First-principles data

| Formula | Symmetry | Case | Functional | Remark | Result |
|---|---|---|---|---|---|
| Zr₄PdAu | P4/mmm | neutral Au_Pd, 24-atom cell, from the pure elements | DFT-HSE06 | doubtful: it includes the strain energy of another functional's geometry | formation energy 0.49 eV |
| ordered Mg₀.₂Cd₀.₄Hg₀.₄Te | R3m | (11-20) slab, 9.2 Å film | DFT-r2SCAN | - | E_vac − E_CBM 3.96 eV |
| Pd₃AuZn | C2/c | - | SG4 | doubtful: it includes the strain energy of another functional's geometry | enthalpy of formation -0.27 eV per atom |
| rock-salt tantalum monocarbide | - | neutral Oᵢ, 32-atom cell, C-rich | DFT-r2SCAN | doubtful | formation energy 2.11 eV |
| Sc3HfPd4 | R-3m | W substituting for Hf, 1 in 4 | DFT-HSE06 | doubtful | substitution energy E_sub 3.37 eV |
| Fe2PtPd | P2/m | - | DFT-HSE06 | doubtful: the cells may be in different spin or electronic states, so their differences needn't come from the stated change | density of states within about 0.4 eV of the Fermi energy 0.329 states/eV per atom; spin polarisation in the vicinity of the Fermi level -46.58 %; largest atomic spin magnetic moment 3.616 Bohr magnetons |
| SrZnAsF | P4/nmm | (100) slab, 6.1 Å film | DFT-HSE06 | - | mean nearest-neighbour distance 2.425 Å; geometric slab thickness excluding atomic radii 4.506 Å; smallest interatomic separation 2.369 Å |
| ThOPo | P4/nmm | sheet, 2 layers | HISS | - | calculated direct band gap 1.545 eV; directional harmonic mean hole mass ⟨1/mh*⟩⁻¹ 0.240 m_0 |
| ZnInAsTe | R3m | Br_Te, 1 in 7 | DFT-r2SCAN | - | lattice constant a 4.327 Å; lattice constant c 21.39 Å; average nearest-neighbor distance at the 4-coordinate dopant site 2.854 Å; volume change per atom 1.173 % |
| Au4AgZn2Al | R-3m | neutral Au-on-Zn antisite, 32-atom cell | DFT-PBEsol | - | density of states within about 0.4 eV of the Fermi energy 0.273 states/eV per atom |
| KCaP | P4/nmm | - | DFT-HSE06 | - | calculated VBM–CBM gap 2.39 eV |
| Sr₃CoPtO₆ | R-3c | Ga_Pt, 1 in 4 | DFT-r2SCAN | - | net spin magnetisation per cell 13 Bohr magnetons; largest atomic spin magnetic moment 2.725 Bohr magnetons |
| ordered In₀.₁₂₅Ga₀.₆₂₅Al₀.₂₅P | Pm | neutral In_P (site 6 of 8), 32-atom cell, from the pure elements | PET-MAD-S 1.6 (machine-learned potential) | - | formation energy 4.07 eV |
| gittinsite (CaZrSi₂O₇) | - | B_Si, 1 in 6 | DFT-r2SCAN | doubtful: two programs disagree under PBEsol | substitution energy E_sub 4.35 eV |
| L12 MnPt₃ | - | Co_Mn, 1 in 8 | DFT (LDA) | - | spin polarisation in the vicinity of the Fermi level 18.34 %; net spin magnetisation per cell 31.89 Bohr magnetons; largest atomic spin magnetic moment 3.619 Bohr magnetons |
| Cu₁₀Sn₅Te₁₃I₂ | P1 | close pair | DFT (LDA) | doubtful: the average over energy may be far from the value at the Fermi level itself, and can even change the other way | density of states within about 0.4 eV of the Fermi energy 0.345 states/eV per atom |
| Ba₃SrCa₂ | P4/mmm | - | PET-OMat-S (machine-learned potential) | - | lowest zone-center optical phonon frequency (negative if imaginary) 41.86 cm⁻¹ |
| Nb₄CrN₅ | I4/m | - | HSE12s | - | magnetic moment 0.28 Bohr magnetons per atom |
| Ba₂Au₃ | R-3m | (10-11) slab, 12.2 Å film | WC | doubtful: it includes the strain energy of another functional's geometry | surface energy per unit area 0.76 J/m2 |
| SrV2O6 | C2/m | (110) surface, 13.4 Å film | DFT-r2SCAN | doubtful: the cells may differ in a second way, such as a distortion that only some of them made, so their differences needn't come from the stated change | surface energy per unit area 0.57 J/m2 |
| U2PtC2 | I4/mmm | neutral B interstitial, 25-atom cell | DFT-PBEsol | - | greatest distance moved by any host atom 0.409 Å |
| CsCl-type MnPd | - | Ni_Pd, 1 in 16 | DFT (LDA) | - | density of states within about 0.4 eV of the Fermi energy 0.744 states/eV per atom; net spin magnetisation per cell 0.003 Bohr magnetons; largest atomic spin magnetic moment 3.588 Bohr magnetons |
| ordered CsMgZn₃As₁.₅P₁.₅ | C2 | - | DFT (LDA) | - | directional harmonic mean hole mass ⟨1/mh*⟩⁻¹ 0.320 m_0 |
| AcHgO6I | P312 | neutral Cu interstitial, 27-atom cell, from the pure elements | DFT-PBEsol | - | formation energy 2.09 eV |
| Zr₃S₅Te | P31m | 2D slab, 1 layer | rVV10 | - | enthalpy of formation -1.46 eV per atom |
| BeAg₂SnS₄ | I-4 | (100) slab, 8.4 Å film | DFT-HSE06 | - | ionisation energy 5.77 eV |
| ScIrGa₂ | Cmcm | - | rMS-RPBEl | doubtful: it includes the strain energy of another functional's geometry | enthalpy of formation -0.76 eV per atom |
| Fr₂AgAuCl₆ | I4/mmm | (100) slab, 10.9 Å film | HISS | - | calculated direct band gap 2.713 eV |
| TlCrOsO₆ | P312 | neutral Crᵢ, 27-atom cell | DFT (LDA) | doubtful: the moment doesn't fit the electron count, so bands are partly filled on this k-mesh | net spin magnetisation per cell 8.852 Bohr magnetons; largest atomic spin magnetic moment 2.540 Bohr magnetons |
| Au₂Ag₃Zn₆ | C2/m | (001) slab, 10.0 Å film | DFT-r2SCAN | - | surface energy per unit area 0.89 J/m2 |
| Mn₂Rh₃Ge | - | (010) slab, about 13 Å thick (on the ordered crystal's own axes), with Cr for the outermost Mn | HSEsol | - | work function φ 4.65 eV |
| Ge₅Si | C2 | - | DFT-r2SCAN | - | calculated widest DOS gap near the Fermi level EF 0.883 eV; calculated electronic gap between occupied and empty levels 0.883 eV |